DFT results

According to r²SCAN, MgTa2B6 (P6/mmm) has a c33 of 479.2 GPa, a c44 of 239.1 GPa, a Poisson's ratio (Voigt–Reuss–Hill average) of 0.148, an aggregate compressional wave velocity V_P of 8.032 km/s, a speed of sound (shear waves, polycrystal) of 5.162 km/s and an elastic Debye temperature θ_D of 808.7 K.